DFT results

Nb3WC4 (R-3m) was studied in r²SCAN, where its net spin moment equals 0.00 μB/atom.
Within HSE06, Li₅Mn₂P₃O₆ (#3) is found to have a cell volume per atom of 12.6 Å3/atom.
niobium manganese germanide (Nb₄Mn₃Ge) (#229) (spin-unpolarized) was studied in r²SCAN, where its cell volume per atom equals 14.8 Å3/atom.
Within r2SCAN+U, VSb₂O₆ (#162) is found to have a calculated minimum vertical gap between the valence and conduction bands of 0.42 eV.
Within r2SCAN+rVV10, zinc zirconium sulfide (Zn₂ZrS₄) (#166) is found to have a density ρ of 3.86 g/cm3, an E_hull (compound itself excluded from the hull) of 114 meV per atom and an atomisation energy per atom of 4.31 eV per atom.
Within r²SCAN, Fe2PdAg (R-3m) is found to have an E_f of 0.01 eV per atom.
MnPt₂AsF₃ (#129) was studied in r2SCAN+rVV10, where its density ρ equals 7.76 g/cm3, its E_hull (compound itself excluded from the hull) equals 321 meV per atom, its atomisation energy per atom equals 4.51 eV per atom and its N(E_F) equals 0.24 per eV per atom.
calcium zinc sulfide (CaZn₃S₄) (#36) was studied in r²SCAN, where its E_f equals -1.27 eV per atom.
The (202̄1) facet of thallium tungsten oxide (Tl₂WO₆) (#150) was studied in r²SCAN, where its E_surf equals 0.80 J/m2.
platinum iridium bromide (PtIrBr₇) (#2) was studied in r2SCAN+rVV10, where its cell volume per atom equals 26.8 Å3/atom.
Within r2SCAN+rVV10, the (101̄1) facet of cesium sulfide (Cs₂S) (#194) is found to have an E_surf of 0.07 J/m2.
Within r²SCAN, PtSi2O6 (C2) is found to have a calculated minimum vertical gap between the valence and conduction bands of 2.39 eV.